Calculated properties

Q: What does r2SCAN with HSE06 band edges give for interstitial Ru (Ru<sub>i</sub>) in bixbyite indium oxide (space group Ia-3, #206) (under the most favourable growth conditions for the dopant, Δμ_Ru = 0 eV relative to the elemental phase) (remark: a lower state may be missing; an unsure finite-size correction; not checked against measurements)?
A: The E<sub>f</sub>(q = +5, E<sub>F</sub> = E<sub>VBM</sub>) is -3.97 eV, the E<sub>f</sub>(q = +4, E<sub>F</sub> = E<sub>VBM</sub>) is -3.66 eV, the E<sub>f</sub>(q = +3, E<sub>F</sub> = E<sub>VBM</sub>) is -2.73 eV and the defect formation energy at mid-gap is 1.18 eV.